Calculated properties

HfGa in P-6m2, (11-20) surface, 10.9 Å film by DFT (LDA) (remark: doubtful: it includes the strain energy of another functional's geometry) => specific surface energy 1.48 J/m²